First-principles data

We ran harmonic transition-state theory on rev-vdW-DF2 on the H-transfer step from adsorbed SiHF2 to the Ru(0001) surface, SiHF2* → SiF2* + H* (remark: this method missed its lab check on barriers) and found that its lg(k_rev/s⁻¹) at 300 °C, site-normalised, unit coverages is 12.2.
We ran RPBE on r2SCAN geometries on In substituting for Ti in amorphous Ti42C17N41 (average over sites) (remark: not checked against measurements; a learned potential made the glass; some hops differ from the host atom's; sites were chosen for an easy hop of the host's atom) and found that its dopant–vacancy pair binding energy, adjacent Ti vacancy, positive if attractive is 0.73 eV.
We ran PBE0-D3(BJ)//ωB97X-D3(BJ) on gaseous InO2⁺ (singlet, cation of: indium dioxide) (remark: a ground state's spin is unsure) and found that its E(triplet) − E(singlet) is 0.00 eV.
When an interstitial H atom neighboring Al substituting for Hf (H_i–Al_Hf) in monoclinic HfO2 [P2_1/c, no. 14] (charge -1, spin 1/2, about C1 symmetry, nucleus: Hf with 7 O at 2.06 to 2.28 Å, 3.27 Å from the atom with the most spin) is calculated with DD-PBE0 on HSE06 geometries (remark: hardly checked against measurements for such a metal; this charge is never the stable one; the orbital term is left out, and may be large; the isotropic part lacks core polarization), the isotropic hyperfine coupling constant of ¹⁷⁷Hf is -8.80 MHz and the axial part (A∥ − A_iso)/2 of the ¹⁷⁷Hf hyperfine tensor is 2.76 MHz.
When the gas-phase dissociation SH(NEtMe)⁻ (in loosely held pieces) → S(NEtMe) + H⁻ is calculated with ωB97M-V//ωB97X-D3(BJ) (remark: not checked against measurements), the energy of dissociation at 0 K is 2.31 eV.
When surface decomposition of SiH3Cl* to SiH2Cl* + H* on the Si termination of NiSi2(111) is calculated with harmonic transition-state theory on RPBE//rev-vdW-DF2 (remark: the reactant is unbound in this method, so this means little), the decadic logarithm of the forward rate coefficient in s⁻¹ at 200 °C is 5.8, the decadic logarithm of the forward rate coefficient in s⁻¹ at 300 °C is 6.8 and the decadic logarithm of the forward rate coefficient in s⁻¹ at 400 °C is 7.5.
When the reaction AlCl2Br(g) + e⁻ → AlCl2(g) + Br⁻(g) is calculated with CCSD(T)//ωB97X-D3(BJ) (remark: not checked against measurements), the 0 K thermochemical threshold energy is 0.99 eV.
When Si on a lattice site (Si_Al) in fcc Al is calculated with DFT-r2SCAN (remark: the same calculation in PBEsol missed its lab check), the principal value of the isotropic elastic dipole tensor, P (positive = expansive) is -1.4 eV.
We ran PBEsol ΔSCF on r2SCAN+rVV10 geometries on an F atom (bonded to 2 Mo of the surface; F-surface Mo 2.09 to 2.12 Å; one of 2 alike) of reacted NF3 (split into N (on Mo) and 3 × F (on Mo)) on Mo(110) with one threefold-site O atom per two top-layer Mo atoms (2×1 periodicity) (adsorbed at an areal density of 0.89/nm²) (remark: not checked against measurements; other products may be lower) and found that its ΔBE(F 1s) vs. F bonded to N in NF3(g) (adsorbate-free surface work function Φ added) is -5.69 eV.
We ran DFT-PBEsol on H_i migration in hafnon (HfSiO4) (path: the lowest for long-range travel, charge -1) (remark: not checked against measurements) and found that its barrier height for migration is 0.44 eV, its migration volume ΔVm = ∂Em/∂P is -1.1 Å3, its strain derivative of the migration barrier for biaxial strain in the (001) plane (tensile positive) is 0 meV/% and its dE_m/dε (uniaxial stress ∥ [100], tensile ε > 0) is 0 meV/%.
When Ca-Hf co-doped wurtzite GaN with 16.7% Ca and 16.7% Hf on the cation sites ((0001) film, equibiaxial strain -2%, one SQS realization, cell contents Ga32Ca8Hf8N48) is calculated with DFT-r2SCAN (remark: not checked against measurements), the clamped static relative permittivity perpendicular to the c axis is 10.76 and the ε33^S (static) is 12.69.
When orthorhombic WI2 [Cmce, no. 64] is calculated with optB88-vdW//rev-vdW-DF2 (remark: not checked against measurements), the enthalpy of formation at 298 K from solid W and I2 gas at 1 bar (harmonic approximation) is -0.472 eV atom⁻¹.